Computed values

| Compound | Space group | Method | Result |
|---|---|---|---|
| VFeCu | Cmcm | r2SCAN | site-resolved magnetic moment (V) -1.52 μB; site-resolved magnetic moment (Fe) 2.42 μB; site-resolved magnetic moment (Cu) -0.06 μB |
| Y3Co8Cu | R3m | r2SCAN | formation energy per atom -0.04 eV/atom |
| Li2NiP2O7 | P21 | r²SCAN+U | mh* (16° from a) 2.8 m₀; b-axis hole effective mass 8.2 m₀; m* of holes at 16° from the normal to (001) 19 m₀ |
| Ba2BiNiO6 | Fm-3m | r²SCAN+U | saturation magnetic polarisation Js 0.084 T; spin polarization of the density of states at the Fermi level 100 % |
| CaBiO3 | Pnma | r2SCAN | imaginary part of the interband dielectric function at 3 eV 1.3; imaginary part of the interband dielectric function at 5 eV 2.9 |
| Mg2Ir5PtB2 | P4/mbm | r2SCAN | Ir 5d projected DOS at the Fermi level (states/eV per Ir atom) 0.63; Pt 5d projected DOS at the Fermi level (states/eV per Pt atom) 1.22; B 2p projected DOS at the Fermi level (states/eV per B atom) 0.18 |
| Ta4FePt | P4/mcc | r2SCAN | Ta 5d projected DOS at the Fermi level (states/eV per Ta atom) 0.81; Fe 3d projected DOS at the Fermi level (states/eV per Fe atom) 0.64; Pt 5d projected DOS at the Fermi level (states/eV per Pt atom) 0.16 |
| CrRuO4 | Cmmm | r²SCAN+U | EFG Vzz (Cr) -3.54 ×10²¹ V/m²; η of the EFG at Cr 0.65; Cr NQCC (absolute value) 12.9 MHz; frequency of the uppermost Cr NQR line 6.87 MHz; EFG Vzz (Ru) -4.94 ×10²¹ V/m²; η of the EFG at Ru 0.58 |